HSE06 on r2SCAN geometries run on a-InGaZnO4, O atom (bonded to 1 In, 2 Ga and 1 Zn; 2.88 Å from the defect) at an O vacancy holding one H (charge +1; as H on metal; the missing O was bonded to 1 In, 1 Ga and 1 Zn; nearest metals Zn at 2.0 Å, Ga at 2.0 Å, In at 2.5 Å, Ga at 2.7 Å and Ga at 3.1 Å) (remark: such values missed their lab check; a learned potential made the glass) finished: ¹⁷O quadrupole coupling C_Q (eQV_zz/h) = 3.72 MHz